First-principles data

Compound	Symmetry	Case	Method	Result
Cu3Ba2	Cmcm	-	r2SCAN	density 5.36 g/cm³; energy above competing phases 50 meV/atom; cohesive energy 3.13 eV/atom; states at Fermi level 0.62 per eV per atom
Co3Ti2Zr	P4/mmm	-	r2SCAN	density 7.02 g/cm³; energy above competing phases 24 meV/atom; cohesive energy 5.23 eV/atom; states at Fermi level 0.54 per eV per atom
Ga5PdY	P4/mmm	-	r2SCAN	density 7.02 g/cm³; energy above competing phases 25 meV/atom; cohesive energy 3.73 eV/atom; states at Fermi level 0.34 per eV per atom
strontium zirconium selenide	Pnma	-	r2SCAN	density 5.26 g/cm³; energy above competing phases 12 meV/atom; cohesive energy 4.90 eV/atom
In2PdCa	Cmcm	-	r2SCAN	density 6.87 g/cm³; energy above competing phases -42 meV/atom; cohesive energy 3.46 eV/atom; states at Fermi level 0.39 per eV per atom
PbRhTb	P-62m	-	r2SCAN	density 11.89 g/cm³; energy above competing phases -72 meV/atom; states at Fermi level 0.57 per eV per atom
IrTiSi	Pnma	-	r2SCAN	density 10.27 g/cm³; energy above competing phases -134 meV/atom; cohesive energy 6.56 eV/atom; states at Fermi level 0.75 per eV per atom
InYBa2Se5	Cmc2_1	-	r2SCAN+rVV10	density 5.42 g/cm³; energy above competing phases -9 meV/atom; cohesive energy 4.71 eV/atom
Ga8Zr32BN24	P-6m2	no spin	r2SCAN	density 7.07 g/cm³; cohesive energy 6.59 eV/atom; states at Fermi level 0.316 per eV per atom
Sc4TaN5	Immm	-	r2SCAN	density 6.47 g/cm³; energy above competing phases 37 meV/atom; cohesive energy 6.83 eV/atom; states at Fermi level 0.17 per eV per atom
Sn2Mg6Ge	P-3m1	-	r2SCAN	density 3.46 g/cm³; energy above competing phases 14 meV/atom; cohesive energy 2.57 eV/atom
Ni12Y2Sb7	P-6	-	r2SCAN	density 8.55 g/cm³; energy above competing phases 63 meV/atom; cohesive energy 4.24 eV/atom; states at Fermi level 0.52 per eV per atom
NbSb3O7	C2221	-	r2SCAN	density 5.81 g/cm³; energy above competing phases 155 meV/atom; cohesive energy 4.83 eV/atom
In5Pt3Y2	Cmc2_1	-	r2SCAN	density 10.32 g/cm³; energy above competing phases 17 meV/atom; cohesive energy 4.59 eV/atom; states at Fermi level 0.49 per eV per atom
Al2CuAgS4	I-42m	-	r2SCAN+rVV10	density 3.77 g/cm³; energy above competing phases 38 meV/atom; cohesive energy 4.28 eV/atom
Ru2Ba3O7	I4/mmm	-	r2SCAN	density 6.99 g/cm³; energy above competing phases 10 meV/atom; cohesive energy 5.41 eV/atom; states at Fermi level 0.17 per eV per atom
Co12Ni17	I-43m	-	r2SCAN	density 9.04 g/cm³; energy above competing phases 82 meV/atom; cohesive energy 4.62 eV/atom; states at Fermi level 0.79 per eV per atom
PdBe3Cd4Sn8P16	I-4	-	r2SCAN	density 4.60 g/cm³; energy above competing phases 75 meV/atom; cohesive energy 3.30 eV/atom; states at Fermi level 0.23 per eV per atom
Hf2NiGe2	C2/m	-	r2SCAN	density 11.40 g/cm³; energy above competing phases 24 meV/atom; cohesive energy 5.76 eV/atom; states at Fermi level 0.52 per eV per atom
Ca2P6O17	P2_1	-	r2SCAN+rVV10	density 2.43 g/cm³; energy above competing phases 8 meV/atom; cohesive energy 5.56 eV/atom
NbRuO4	C2/m	nonmagnetic calculation	r2SCAN	density 6.43 g/cm³; cohesive energy 6.04 eV/atom; states at Fermi level 0.514 per eV per atom
In5Sc3	Cmmm	-	r2SCAN	density 6.54 g/cm³; energy above competing phases 22 meV/atom; cohesive energy 3.48 eV/atom; states at Fermi level 0.45 per eV per atom
half-Heusler MgLiSb	F-43m	-	r2SCAN+rVV10	density 3.52 g/cm³; energy above competing phases -87 meV/atom; cohesive energy 2.76 eV/atom
AlNaTe2	Ibam	-	r2SCAN	density 4.26 g/cm³; cohesive energy 3.13 eV/atom